{"formula": "Zr6SiBi2", "sg": "P-62m", "xc": "r²SCAN", "hyperbolic bandwidth [eV]": 0.00, "mean imaginary dielectric constant ε₂ due to interband transitions at wavelengths of 800 to 2500 nm": 34}
{"formula": "Ba₃Ta₂S₇", "sg": "I4/mmm, tetragonal", "xc": "r2SCAN+rVV10", "hyperbolic bandwidth [eV]": 0.67, "mean imaginary dielectric constant ε₂ due to interband transitions at wavelengths of 800 to 2500 nm": 5.6}